Simulation summary

At the r²SCAN-D4//ωB97X-D3(BJ) level, the gas-phase dissociative ionization e⁻ + TaHCl3 → TaCl3⁺ + H + 2 e⁻ (remark: not checked against measurements) shows a thermochemical threshold Eth(0 K) of 10.29 eV.
At the B2GP-PLYP-D3(BJ)//ωB97X-D3(BJ) level, the gas-phase dissociative electron attachment e⁻ + Ru(Me-amd) → Ru⁻ + Me-amd (Me-amd: N,N'-dimethylacetamidinato) (remark: not checked against measurements; a ground state's spin is unsure; an atom's spin-orbit lowering may be too small) shows a thermochemical threshold Eth(0 K) of 2.11 eV.
According to r²SCAN-D4//ωB97X-D3(BJ), the gas-phase ion-pair formation e⁻ + TaCl4(NMe2) → TaCl4⁺ + NMe2⁻ + e⁻ (remark: not checked against measurements) has a thermochemical threshold Eth(0 K) of 9.76 eV.
At the CCSD(T)//ωB97X-D3(BJ) level, the gas-phase dissociative electron attachment e⁻ + GeMeEt → GeMe⁻ + C2H5 (remark: not checked against measurements) shows a thermochemical threshold Eth(0 K) of 1.77 eV.
At the PBE0-D3(BJ)//ωB97X-D3(BJ) level, the dissociative attachment of a free electron to WOS (gas phase, products WS⁻ and O) (remark: not checked against measurements; a ground state's spin is unsure) shows a thermochemical threshold Eth(0 K) of 5.40 eV.
At the PBE0-D3(BJ)//ωB97X-D3(BJ) level, the gas-phase dissociative ionization e⁻ + La(SH)2 → La(SH)⁺ + SH + 2 e⁻ (remark: not checked against measurements) shows a thermochemical threshold Eth(0 K) of 9.42 eV.
According to CCSD(T)//ωB97X-D3(BJ), the gas-phase dissociative ionization e⁻ + SnH(CF3) → SnH⁺ + CF3 + 2 e⁻ (remark: not checked against measurements) has a thermochemical threshold Eth(0 K) of 9.68 eV.
At the ωB97M-V//ωB97X-D3(BJ) level, the reaction AlOCl2(g) + e⁻ → AlCl2(g) + O⁻(g) (remark: not checked against measurements) shows a thermochemical threshold Eth(0 K) of 3.17 eV.
At the CCSD(T)//ωB97X-D3(BJ) level, the reaction SnFI(g) + e⁻ → SnI(g) + F⁻(g) (remark: not checked against measurements) shows a thermochemical threshold Eth(0 K) of 1.63 eV.
At the CCSD(T)//ωB97X-D3(BJ) level, the reaction AlBr2(g) + e⁻ → AlBr(g) + Br⁻(g) (remark: not checked against measurements) shows a thermochemical threshold Eth(0 K) of -0.96 eV.
At the ωB97M-V//ωB97X-D3(BJ) level, the gas-phase dissociative electron attachment e⁻ + Mo(MeCp)(NO) → Mo(MeCp)⁻ + NO (remark: not checked against measurements; a ground state's spin is unsure) shows a thermochemical threshold Eth(0 K) of 2.28 eV.
At the B2GP-PLYP-D3(BJ)//ωB97X-D3(BJ) level, the gas-phase dissociative ionization e⁻ + RhS2 → RhS⁺ + S + 2 e⁻ (remark: not checked against measurements; a ground state's spin is unsure; a species has a lower, rearranged form) shows a thermochemical threshold Eth(0 K) of 11.94 eV.